{"compound": "H-covered Si0.5Ge0.5(100) surface (2×1, 1 H on each dimer atom)", "system": "etch step (*Ge)(*Si)(*SiH)GeH + HCl(g) → (*Ge)(*Si)GeHCl + *SiH2 (HCl breaking the Ge-Si dimer bond), initial Ge coordination: H 1.54, Si 2.40, Si 2.46, Ge 2.44 Å, 2.46 Å bond broken, cell area 1.22 nm²", "method": "transition-state theory on rev-vdW-DF2//r2SCAN+rVV10", "remark": "r2SCAN+rVV10 missed its lab check on barriers; a lower path may exist; one random arrangement of the alloy", "log10 of the reaction rate per free site in s⁻¹ from the gas phase at 1 Torr and 25 °C": -15.7, "log10 of the reaction rate per free site in s⁻¹ from the gas phase at 1 Torr and 250 °C": -7.6, "log10 of the reaction rate per free site in s⁻¹ from the gas phase at 1 Torr and 600 °C": -3.1, "log10 of the forward rate constant (s⁻¹) at 25 °C, starting from the adsorbed reactant": -9.9, "log10 of the forward rate constant (s⁻¹) at 250 °C, starting from the adsorbed reactant": -0.5}
{"compound": "SiO2(101) (α-cristobalite, 4.9 single silanols/nm²)", "system": "reaction O-BCl2* + H2 → O-BHCl* + HCl (co-reactant's ligand exchange; following O-H* + BCl3 → O-BCl2* + HCl; the grafted B is bonded to one O of the surface), cell area 1.63 nm²", "method": "transition-state theory on HSE06-D3(BJ)//r2SCAN+rVV10 with a ωB97M-V cluster correction", "remark": "r2SCAN+rVV10 missed its lab check on barriers", "log10 of the reaction rate per free site (s⁻¹) from the gas phase at 1 Torr and 100 °C": -19.9, "log10 of the reaction rate per free site (s⁻¹) from the gas phase at 1 Torr and 200 °C": -14.9, "log10 of the reaction rate per free site (s⁻¹) from the gas phase at 1 Torr and 300 °C": -11.6, "log10 of the reaction rate per free site (s⁻¹) from the gas phase at 1 Torr and 400 °C": -9.3}
{"compound": "clean (2×2)-reconstructed GaAs(111)A surface", "system": "reaction Zn(CH3)2(g) → ZnCH3* + CH3* (dissociative adsorption; ZnCH3 goes to the As atom and CH3 to the Ga atom) at two bonded surface atoms (bare Ga and bare As), 1.66 nm² supercell", "method": "transition-state theory on r2SCAN+rVV10", "remark": "this method missed its lab check on barriers; a lower path may exist", "log10 of the reaction rate per free site in s⁻¹ from the gas at 1 Torr and 400 °C": 3.6, "log10 of the reaction rate per free site in s⁻¹ from the gas at 1 Torr and 550 °C": 3.3, "log10 of the reaction rate per free site in s⁻¹ from the gas at 1 Torr and 700 °C": 3.1, "base-10 logarithm of the rate constant (s⁻¹) at 400 °C, with the adsorbed state as the initial state": 11.2, "base-10 logarithm of the rate constant (s⁻¹) at 550 °C, with the adsorbed state as the initial state": 11.4, "base-10 logarithm of the rate constant (s⁻¹) at 700 °C, with the adsorbed state as the initial state": 11.5}
{"compound": "Si(100)-(2×1):H (one H per dimer atom)", "system": "reaction Si-H* + GaMe3 → Si-Me* + GaHMe2 (ligand's swap with surface hydrogen), cell area 1.18 nm²", "method": "transition-state theory on rev-vdW-DF2//r2SCAN+rVV10", "remark": "not checked against measurements", "log10 of the reaction rate per free site (s⁻¹) from the gas phase at 1 Torr and 100 °C": -9.4, "log10 of the reaction rate per free site (s⁻¹) from the gas phase at 1 Torr and 200 °C": -7.4, "log10 of the reaction rate per free site (s⁻¹) from the gas phase at 1 Torr and 300 °C": -6.1, "log10 of the reaction rate per free site (s⁻¹) from the gas phase at 1 Torr and 400 °C": -5.2, "log_10 k(100 °C) for barrier crossing by the adsorbed reactant (k in s⁻¹)": -3.4, "log_10 k(200 °C) for barrier crossing by the adsorbed reactant (k in s⁻¹)": -0.3}
{"compound": "Ge(111) with a single hydrogen atom chemisorbed on each first-layer germanium atom", "system": "etch step (*Ge)GeH2(OH) + H2O(g) → *GeH + GeH2(OH)2(g) (H2O breaking the last Ge-Ge back bond), cell area 1.25 nm²", "method": "transition-state theory on HSE06-D3(BJ)//r2SCAN+rVV10", "remark": "r2SCAN+rVV10 missed its lab check on barriers", "log10 of the reaction rate per free site in s⁻¹ from the gas phase at 1 Torr and 25 °C": -20.5, "log10 of the reaction rate per free site in s⁻¹ from the gas phase at 1 Torr and 250 °C": -10.8, "log10 of the reaction rate per free site in s⁻¹ from the gas phase at 1 Torr and 600 °C": -5.5, "log10 of the forward rate constant (s⁻¹) at 25 °C, starting from the adsorbed reactant": -15.4, "log10 of the forward rate constant (s⁻¹) at 250 °C, starting from the adsorbed reactant": -4.0, "log10 of the forward rate constant (s⁻¹) at 600 °C, starting from the adsorbed reactant": 2.1}
{"compound": "β-Si3N4(0001) with F and NH coverages of 6.0 and 6.0 nm⁻², respectively", "system": "ligand transfer F* + AlCl(CH3)2 → Cl* + AlF(CH3)2, which hands Cl to a top Si atom (originally bonded to 3 N and 1 F), 1.50 nm² supercell", "method": "transition-state theory on r2SCAN+rVV10", "remark": "this method missed its lab check on barriers; a higher saddle may lie on the way", "log10 of the reaction rate per free site (s⁻¹) from the gas at 1 Torr and 150 °C": -8.9, "log10 of the reaction rate per free site (s⁻¹) from the gas at 1 Torr and 250 °C": -7.3, "log10 of the reaction rate per free site (s⁻¹) from the gas at 1 Torr and 350 °C": -6.2, "base-10 logarithm of the forward rate constant in s⁻¹ at 150 °C, with the adsorbed state as the initial state": -6.4, "base-10 logarithm of the forward rate constant in s⁻¹ at 250 °C, with the adsorbed state as the initial state": -2.9, "base-10 logarithm of the forward rate constant in s⁻¹ at 350 °C, with the adsorbed state as the initial state": -0.6}
{"compound": "bare amorphous Al2O3", "system": "etch step CH2F2(g) → CH2F (on 1 Al and 1 O) + F (on 1 Al) (CH2F2 breaking its C-F bond), 1.11 nm² cell", "method": "transition-state theory on RPBE//r2SCAN+rVV10", "remark": "not checked against measurements; one patch of a glass that a learned potential made", "log10 of the reaction rate per free site in s⁻¹ from the gas phase at 1 Torr and 25 °C": -9.3, "log10 of the reaction rate per free site in s⁻¹ from the gas phase at 1 Torr and 250 °C": -4.6, "log10 of the reaction rate per free site in s⁻¹ from the gas phase at 1 Torr and 600 °C": -1.8, "log10 of the forward rate constant (s⁻¹) at 25 °C, starting from the adsorbed reactant": -1.1, "log10 of the forward rate constant (s⁻¹) at 250 °C, starting from the adsorbed reactant": 4.8}
{"compound": "InP(111)A-2×2, otherwise clean", "system": "reaction AsH3(g) + Cl* → AsH2* + HCl(g) (exchange with a surface group; the molecule's H atom bonds to the surface group's Cl atom, and the rest of the molecule stays on the surface) at a surface In atom, neighbouring P atom carrying H, lateral cell area 1.80 nm²", "method": "transition-state theory on rev-vdW-DF2//r2SCAN+rVV10", "remark": "not checked against measurements; the barrier may be largely the molecule's release from another site; the products lie above the transition state; the saddle may be that of another motion", "log10 of the reaction rate per free site in s⁻¹ from the gas at 1 Torr and 400 °C": -1.5, "log10 of the reaction rate per free site in s⁻¹ from the gas at 1 Torr and 550 °C": -0.6, "log10 of the reaction rate per free site in s⁻¹ from the gas at 1 Torr and 700 °C": 0.1, "base-10 logarithm of the rate constant (s⁻¹) at 400 °C, with the adsorbed state as the initial state": 5.6, "base-10 logarithm of the rate constant (s⁻¹) at 550 °C, with the adsorbed state as the initial state": 6.9, "base-10 logarithm of the rate constant (s⁻¹) at 700 °C, with the adsorbed state as the initial state": 7.9}